First-principles data

At the r2SCAN+rVV10 level, the (11-1) surface plane of monoclinic Sr2CaWO6 shows a surface formation energy of 1.3 J m-2.
At the DFT (r2SCAN) level, the (101) surface of NbVCr (Imma) shows a surface formation energy of 2.9 J m-2.
At the r2SCAN+rVV10 level, the (331) surface plane of Li2PtIn (F-43m) shows a surface formation energy of 1.1 J m-2.
According to DFT (r2SCAN), the (11-2) surface plane of La3BiO6 (P21/c) has a surface formation energy of 0.7 J m-2.